First-principles data

crystal & symmetry & case & method & remark & result \\
\hline
Mo$_{2}$C (dimolybdenum carbide) & Pbcn, orthorhombic & Ge diffusion via vacancies, substituting for Mo, with an Mo vacancy partner, cell setting a < c < b & optB86b-vdW on r2SCAN geometries & not checked against measurements; activation energies built on it missed their lab check & activation energy for migration in the [001] direction 3.42 eV; in-plane (010) migration barrier, upper bound 3.45 eV; E$_{m}$ (3D), upper bound 3.49 eV; energy of the highest solute–vacancy exchange transition state above the lowest-energy solute–vacancy pair 3.45 eV \\
Cu (copper) & Fm-3m, cubic & Ca diffusion via vacancies, substituting for Cu, as a complex with a vacant Cu site & PBEsol on r2SCAN geometries & not checked against measurements & barrier to long-range 3D migration 0.95 eV; energy of the highest solute–vacancy exchange transition state above the lowest-energy solute–vacancy pair 0.95 eV; vacancy–solute binding energy, positive for attraction 0.74 eV \\
cubic BAs & F-43m & Hf migration by the interstitial mechanism, path: the lowest for long-range travel, charge +2 & r2SCAN meta-GGA & not checked against measurements & E$_{mig}$ 2.41 eV; activation volume for migration (positive when the barrier increases with pressure) 3.4 Å³; strain derivative of the migration barrier for biaxial strain in the (001) plane (tensile positive), minimum over orientations -70 meV/%; dE_m/dε for in-plane biaxial strain, (001) plane (ε > 0 in tension, max. over orientations) 2 meV/%; (∂E$_{m}$/∂ε)_min over orientations, uniaxial stress along [110], tension positive -212 meV/%; highest change in migration barrier per unit tensile strain over all orientations, uniaxial stress along [110] 143 meV/% \\
C-type scandium(III) oxide & - & interstitial Ga ($\mathrm{Ga_{i}}$) diffusion, path: the lowest for long-range travel, charge +3 & r2SCAN meta-GGA & not checked against measurements & E$_{mig}$ 1.45 eV; activation volume for migration (positive when the barrier increases with pressure) 6.5 Å³; strain derivative of the migration barrier for biaxial strain in the (001) plane (tensile positive), minimum over orientations -138 meV/%; dE_m/dε for in-plane biaxial strain, (001) plane (ε > 0 in tension, max. over orientations) -44 meV/%; (∂E$_{m}$/∂ε)_min over orientations, uniaxial stress along [110], tension positive -104 meV/%; highest change in migration barrier per unit tensile strain over all orientations, uniaxial stress along [110] 45 meV/% \\
TaC (tantalum monocarbide) & Fm-3m, cubic & Rh diffusion via vacancies, substituting for Ta, as a complex with a vacant Ta site & optB86b-vdW on r2SCAN geometries & not checked against measurements; activation energies built on it missed their lab check & barrier to long-range 3D migration 4.71 eV; energy of the highest solute–vacancy exchange transition state above the lowest-energy solute–vacancy pair 2.23 eV \\
Ta2C & P-3m1 & Os migration by the interstitial mechanism & RPBE on r2SCAN geometries & not checked against measurements; a lower, disordered structure isn't counted & in-plane migration barrier, (001) plane 2.56 eV; barrier to long-range 3D migration 2.86 eV; highest saddle-point energy along the Os diffusion path relative to bulk Os 9.41 eV \\
diffusion of the Si self-interstitial along the coincidence interface of tetragonal MoSi2(110) with Ta-terminated WC-type TaN(0001) & - & domain-matched at 4:9 surface unit cells, 0.1° twist, TaN carrying strains of 2.8% and 2.5% & r2SCAN meta-GGA & this method missed its lab check; an idealized interface & energy barrier to migration along [-111] 1.00 eV; migration energy barrier for the in-plane direction perpendicular to [-111] 1.00 eV; lowest activation energy for migration along the boundary minus that in the bulk 0.58 eV; migration barrier in the easiest direction minus the bulk's, plus the segregation energy -1.36 eV \\
diffusion of N on interstitial sites along the (101) twin boundary in NiSi of MnP type & - & - & DFT (PBEsol) & not checked against measurements; some host atoms leave their sites in the lowest form & energy barrier to migration along [-101] 1.76 eV \\
Ru$_{2}$Al$_{3}$ & I4/mmm, tetragonal & Cr diffusion via vacancies, substituting for Ru, as a complex with a vacant Ru site & PBEsol on r2SCAN geometries & not checked against measurements; an upper bound; activation energies built on it missed their lab check & in-plane migration barrier, (001) plane 3.11 eV; E$_{m}$ (3D), upper bound 6.47 eV; energy of the highest solute–vacancy exchange transition state above the lowest-energy solute–vacancy pair 2.81 eV \\
IrSi & Pnma & Si migration by the vacancy mechanism, self-diffusion, axes b < a < c & r2SCAN meta-GGA & not checked against measurements; activation energies built on it missed their lab check & activation energy for migration in the [010] direction 1.19 eV; E$_{m}$ (3D), upper bound 1.47 eV \\
V$_{2}$N (divanadium nitride) & P-31m, trigonal & Ge diffusion via vacancies, V-site substitutional–vacancy pair, vacancy also on the V site & RPBE on r2SCAN geometries & not checked against measurements; activation energies built on it missed their lab check & in-plane migration barrier, (001) plane 3.12 eV; E$_{m}$ (3D), upper bound 3.14 eV; energy of the highest solute–vacancy exchange transition state above the lowest-energy solute–vacancy pair 3.12 eV \\
diffusion of the interstitial C along the coincidence interface of IrAl(110) with Ta-terminated WC-type TaN(0001) & - & domain-matched at 9:16 surface unit cells, 5.9° twist, TaN carrying strains of -0.4% and -4.2% & RPBE & the same calculation in r2SCAN missed its lab check; an idealized interface & energy barrier to migration along [001] 2.28 eV; energy barrier to migration along [1-10] 2.28 eV; lowest activation energy for migration along the boundary minus that in the bulk 2.13 eV; migration barrier in the easiest direction minus the bulk's, plus the segregation energy -1.65 eV \\